First-principles data

1. cubic diamond (C), at 1.5 GPa: DFT-LDA ε_s 6 [measured: C (diamond, Fd-3m) at ambient pressure: static permittivity = 5.68 (bulk)]
2. zinc-blende GaP (space group F-43m, No. 216): r²SCAN+D3(BJ)-ATM ε_s 11 [measured: static permittivity = 11.1 (zincblende, 298 K)]
3. GaAlP2 (space group R3m, No. 160): GGA-PBEsol ε_s 12
4. Sr2HfSnO6 (space group I4/m, No. 87): GGA-PBEsol ε_s 24
5. Au2BrF (space group I4_1md, No. 109): r²SCAN+D3(BJ)-ATM (remark: doubtful) ε_s 7
6. Rb2Ni3S4 (space group Fmmm), -2.25% uniaxial strain along [010]: GGA-PBEsol (remark: doubtful) ε_s 10
7. MgZn3O4 (space group Pmm2, No. 25), -3% biaxial strain in the (001) plane, other dimensions held: GGA-PBEsol (remark: doubtful) ε_s 8
8. BiScO3 (space group R3m), at 5 GPa: r²SCAN ε_s 17